| compound | space group | system | method | result |
|---|---|---|---|---|
| hexagonal YAuO2 | P63/mmc | uniaxial ε_[11-20] = +3%, ε⊥ = 0 | DFT (PBEsol) | mean distance to the nearest neighbour 2.079 Å; shortest distance from Y to its first shell of neighbours 2.273 Å; longest distance from Y to its first shell of neighbours 2.297 Å |
| rhombohedral SrCa2Pt9 | R-3m | cell parameters taken from SrCa2Ni9 | DFT (PBEsol) | mean distance to the nearest neighbour 2.537 Å; mean distance from the Pt site to its first shell of neighbours 2.480 Å |
| rhombohedral La2SnBr2 | R-3m | (0001) in-plane biaxial strain of +2%, no out-of-plane cell relaxation | HSE06+D3 | mean distance to the nearest neighbour 3.153 Å; shortest distance from La to its first shell of neighbours 3.135 Å; longest distance from La to its first shell of neighbours 3.225 Å |
| orthorhombic Ti3Rh6SnPb2 | Immm | cell parameters taken from Ti3Rh6SnGe2 | DFT (r2SCAN) | mean distance to the nearest neighbour 2.674 Å; mean distance from the Pb site to its 12 nearest neighbours 2.760 Å |
| tetragonal TiGeSe | P4/nmm | cell parameters taken from HfGeSe | DFT (r2SCAN) | mean distance to the nearest neighbour 2.728 Å; mean distance from the Ti site to its 9 nearest neighbours 2.822 Å |
| orthorhombic NbMoB2 | Amm2 | cell parameters taken from CrMoB2 | DFT (r2SCAN) | mean distance to the nearest neighbour 2.021 Å; mean distance from the Nb site to its 6 nearest neighbours 2.269 Å |
| trigonal SnPt3Te8 | P-3m1 | (0001) in-plane biaxial strain of +2%, no out-of-plane cell relaxation | r2SCAN+D3(BJ) | mean distance to the nearest neighbour 2.793 Å; shortest distance from Te to its first shell of neighbours 2.723 Å; longest distance from Te to its first shell of neighbours 3.577 Å |
| EuCa6 | R-3 | +2.4% biaxial strain in the (0001) plane, other dimensions held | DFT (PBEsol) | mean distance to the nearest neighbour 3.715 Å; shortest distance from Eu to its first shell of neighbours 3.715 Å; longest distance from Eu to its first shell of neighbours 3.810 Å |
| Ti4GeN2 | Cmcm | +3% uniaxial strain along [100], other dimensions held | DFT (r2SCAN) | mean distance to the nearest neighbour 2.161 Å; shortest distance from Ti to its first shell of neighbours 2.066 Å; longest distance from Ti to its first shell of neighbours 2.240 Å |
| rhombohedral Fe3Cu4 | R3 | cell parameters taken from Fe3Ni4 | DFT (r2SCAN) | mean distance to the nearest neighbour 2.464 Å; mean distance from the Cu site to its 12 nearest neighbours 2.508 Å |
| orthorhombic Pd2Ni3GeSi3 | Amm2 | shear strain of +3.6% between the [010] and [100] directions | DFT (r2SCAN) | mean distance to the nearest neighbour 2.380 Å; shortest distance from Ge to its first shell of neighbours 2.557 Å; longest distance from Ge to its first shell of neighbours 2.817 Å |
| Ba4Zn3Al | Pmm2 | +1.5% shear strain between [100] and [001] | DFT (r2SCAN) | mean distance to the nearest neighbour 2.952 Å; shortest distance from Zn to its first shell of neighbours 2.482 Å; longest distance from Zn to its first shell of neighbours 2.499 Å |
| CeIrAl4Ga2 | P4/mmm | +6.75% shear strain between [110] and [001] | DFT (r2SCAN) | mean distance to the nearest neighbour 2.545 Å; shortest distance from Al to its first shell of neighbours 2.492 Å; longest distance from Al to its first shell of neighbours 3.080 Å |
| rhombohedral Bi4Te3 | R-3m | cell parameters taken from Sb4Te3 | r2SCAN+D3(BJ) | mean distance to the nearest neighbour 3.042 Å; mean distance from the Bi site to its first shell of neighbours 3.073 Å |
| WCo5 | Amm2 | on the lattice of WIr5 | DFT (r2SCAN) | mean distance to the nearest neighbour 2.532 Å; mean distance from the Co site to its 12 nearest neighbours 2.747 Å |
| rhombohedral FeCuSb2O6 | R3 | cell parameters taken from FeCuBi2O6 | DFT (PBEsol) | mean distance to the nearest neighbour 2.013 Å; mean distance from the Sb site to its 6 nearest neighbours 2.154 Å |
| rhombohedral Zr3NO | R-3 | shear strain of +3.38% between the [1-100] and [0001] directions | DFT (r2SCAN) | mean distance to the nearest neighbour 2.242 Å; shortest distance from N to its first shell of neighbours 2.223 Å; longest distance from N to its first shell of neighbours 2.317 Å |
| YNiSb | F-43m | +1.6% biaxial strain in the (001) plane, other dimensions held | DFT (r2SCAN) | mean distance to the nearest neighbour 2.771 Å; shortest distance from Ni to its first shell of neighbours 2.771 Å; longest distance from Ni to its first shell of neighbours 2.771 Å |
| orthorhombic Cu2MnTiS4 | Fmm2 | cell parameters taken from Cu2MnZrS4 | DFT (PBEsol) | mean distance to the nearest neighbour 2.318 Å; mean distance from the Ti site to its 4 nearest neighbours 2.309 Å |
| CaSnO3 | R-3 | +0.75% shear strain between [0001] and [1-100] | hybrid DFT (HSE06) | mean distance to the nearest neighbour 2.099 Å; shortest distance from Ca to its first shell of neighbours 2.290 Å; longest distance from Ca to its first shell of neighbours 2.482 Å |
| Fe2ScO | I41/amd | on the lattice of Fe2InO | DFT (PBEsol) | mean distance to the nearest neighbour 2.112 Å; mean distance from the Sc site to its 20 nearest neighbours 3.304 Å |
| orthorhombic Mo3B4 | Immm | cell parameters taken from Cr3B4 | DFT (r2SCAN) | mean distance to the nearest neighbour 1.898 Å; mean distance from the Mo site to its first shell of neighbours 2.206 Å |
| Ti2RuNi2Pt5 | P4/mmm | on the lattice of Ti2RuNi2Al5 | DFT (r2SCAN) | mean distance to the nearest neighbour 2.594 Å; mean distance from the Pt site to its first shell of neighbours 2.764 Å |
| tetragonal Al5PtPd2 | I4/mmm | cell parameters taken from Al5PtNi2 | DFT (r2SCAN) | mean distance to the nearest neighbour 2.553 Å; mean distance from the Pd site to its 12 nearest neighbours 2.640 Å |
| monoclinic ZrO2 | - | shear strain of +1.5% between the [010] and [100] directions | hybrid DFT (HSE06) | mean distance to the nearest neighbour 2.083 Å; shortest distance from Zr to its first shell of neighbours 2.037 Å; longest distance from Zr to its first shell of neighbours 2.274 Å |
| InBr2I | P63/mmc | on the lattice of TlBr2I | hybrid DFT (HSE06) | mean distance to the nearest neighbour 2.879 Å; mean distance from the In site to its 6 nearest neighbours 3.407 Å |
| rock-salt SnTe | Fm-3m | uniaxial ε_[001] = -2.4%, ε⊥ = 0 | DFT (r2SCAN) | mean distance to the nearest neighbour 3.111 Å; shortest distance from Te to its first shell of neighbours 3.111 Å; longest distance from Te to its first shell of neighbours 3.188 Å |
| trigonal Hf2SnV2S10 | P-3m1 | cell parameters taken from Hf2SnV2Se10 | r2SCAN+rVV10 | mean distance to the nearest neighbour 2.518 Å; mean distance from the S site to its 3 nearest neighbours 2.519 Å |
| D019 Fe3Ga | - | (0001) in-plane biaxial strain of -3%, no out-of-plane cell relaxation | DFT (PBEsol) | mean distance to the nearest neighbour 2.413 Å; shortest distance from Ga to its first shell of neighbours 2.471 Å; longest distance from Ga to its first shell of neighbours 2.528 Å |
| rhombohedral ordered AuAl0.5Ga0.5O2 | R-3m | cell parameters taken from Ag2AlGaO4 | hybrid DFT (HSE06) | mean distance to the nearest neighbour 1.994 Å; mean distance from the Au site to its 2 nearest neighbours 2.100 Å |
| monoclinic Sn4Ge2Se3Te3 | P2/m | (001) in-plane biaxial strain of +1%, no out-of-plane cell relaxation | DFT (r2SCAN) | mean distance to the nearest neighbour 2.998 Å; shortest distance from Sn to its first shell of neighbours 3.013 Å; longest distance from Sn to its first shell of neighbours 3.188 Å |
| cubic Cu3Si | Fm-3m | cell parameters taken from Fe3Si | DFT (r2SCAN) | mean distance to the nearest neighbour 2.433 Å; mean distance from the Cu site to its 8 nearest neighbours 2.433 Å |